First-principles data

| Compound | System | Method | Remark | Result |
|---|---|---|---|---|
| α-cristobalite SiO2(101) slab with single (Q3) silanols at a coverage of 4.9 nm⁻² | C atom (in C8H19MoN2S; bonded to 3 H and C; one of 6 alike) of the adsorbed product of the step O-Mo(NtBu)2(NMe2)* + H2S → O-Mo(NtBu)2(SH)* + HNMe2 (earlier: Mo(NtBu)2(NMe2)2 binds at O-H and loses NMe2 as HNMe2), coverage 0.61 per nm² | HSE06 ΔSCF on r2SCAN+rVV10 geometries | not checked against measurements; the product may have lower forms | core-level C 1s binding-energy shift (relative to C bonded to 3 H and C in gaseous Mo(NtBu)2(NMe2)2) 0.16 eV |
| bare amorphous HfO2 | C atom (in C2H5O; bonded to 3 H and C) of reacted EtOH (split into C2H5O (on Hf) and H (on O)), coverage 0.84 per nm² | PBEsol ΔSCF on r2SCAN+rVV10 geometries | not checked against measurements; one small patch, and a learned potential made the glass; other products may be lower | core-level C 1s binding-energy shift relative to C bonded to 3 H and C in gaseous EtOH -0.58 eV |